DFT results

| crystal | space group | system | functional | remark | result |
|---|---|---|---|---|---|
| cubic In1 P1 | F-43m, #216 | cleavage along the (111) plane, cleavage between adjacent In and P planes spaced 2.56 Å apart | r2SCAN | on a k-mesh that may miss the band edges | theoretical Eg (rigid opening δ = 1.4 Å) 0.00 eV; theoretical Eg (rigid opening δ = 1.9 Å) 0.00 eV; theoretical Eg (rigid opening δ = 2.6 Å) 0.00 eV; theoretical Eg (rigid opening δ = 3.6 Å) 0.00 eV |
| cubic Al1 N1 | F-43m, #216 | sheared along [1-10] on (111), cell otherwise free to relax | r2SCAN | on a k-mesh that may miss the band edges | theoretical bandgap under a shear strain of 0% 3.93 eV; theoretical bandgap under a shear strain of 1.4% 3.86 eV; theoretical bandgap under a shear strain of 3.5% 3.76 eV; theoretical bandgap under a shear strain of 7% 3.59 eV; theoretical bandgap under a shear strain of 10.5% 3.45 eV; theoretical bandgap under a shear strain of 14% 3.33 eV |